Calculated properties

formula; space group; system; functional; remark; result; lab value
Mo; Im-3m; (523) surface, unreconstructed, vicinal to (211); LDA on rescaled PBEsol geometries; not checked against measurements; surface energy 3.46 J/m2; Mo (Im-3m): mean surface energy = 1.96 J/m² (at melting point)
a-Ga-Zn-O (cation ratio Ga:Zn = 1:2); -; O atom (bonded to 4 Zn at 1.94 to 2.13 Å), pristine, quenched model 1; r²SCAN with semicore states; "such values missed their lab check; a learned potential made the glass"; quadrupole coupling C_Q of ¹⁷O 3.80 MHz; -
isolated neutral Ca–Ba atom pair; -; unrestricted formalism, lowest electronic state obtained; scalar-relativistic PBE0; unlike r2SCAN's; "net number of unpaired spins (0.35 Å apart) 4; net number of unpaired spins (1 Å apart) 2; net number of unpaired spins (3.25 Å apart) 0.00"; -
amorphous HfO₂ film surface with an areal OH density of 6.7/nm²; -; tricarbonyl(1,3-cyclohexadiene)ruthenium adsorbed, 1.19 nm² periodic slab model; transition-state theory on optB88-vdW//r²SCAN+rVV10; "not checked against measurements; one patch of a glass that a learned potential made"; "Arrhenius activation energy of molecular desorption (250 °C) 1.03 eV; log10 of the rate constant of molecular desorption in s⁻¹ (150 °C) 5.6; log10 of the rate constant of molecular desorption in s⁻¹ (250 °C) 8.0; log10 of the rate constant of molecular desorption in s⁻¹ (350 °C) 9.5; log10 of the rate constant of molecular desorption in s⁻¹ (450 °C) 10.7"; -